DFT results

1. Mo2SSe3 (space group P3m1), +3.6% uniaxial strain along [0001], other dimensions held: r2SCAN hole mass (harmonic mean over directions) 1.383 m_e
2. BaSrIn2O5 (space group Cc), +1.5% uniaxial strain along [100]: PBE (remark: doubtful) hole mass (harmonic mean over directions) 0.759 m_e
3. gamma-CuI (space group F-43m): PBEsol+D3(BJ) hole mass (harmonic mean over directions) 0.368 m_e [expt.: hole mass 1.4 m_e (γ)]
4. Cs₄BiTaCl₁₂ (space group No. 166), (0001) in-plane biaxial strain of +1%, no out-of-plane cell relaxation: r²SCAN+D3(BJ)-ATM hole mass (harmonic mean over directions) 2.813 m_e, energy relative to the unstrained cell 0.525 meV/atom, mean in-plane stress, positive in tension 0.252 GPa
5. Y₃Sc₃InN₇ (space group No. 160): PBEsol (remark: doubtful: the gap is so narrow that the bands may be inverted) hole mass (harmonic mean over directions) 0.639 m_e
6. Cs₂Zn₃N₂S (space group No. 191): PBE+D3(BJ) (remark: doubtful: the gap is so narrow that the bands may be inverted) hole mass (harmonic mean over directions) 0.588 m_e
7. ScSi₂NbO₈ (space group No. 119): PBEsol hole mass (harmonic mean over directions) 2.485 m_e
8. SnSi₄C₅ (space group No. 156): PBE hole mass (harmonic mean over directions) 0.607 m_e, shear modulus (Hill average) 150.8 GPa, Young's modulus (Hill average) 356.9 GPa, elastic constant C11 409.0 GPa, elastic constant C12 89.81 GPa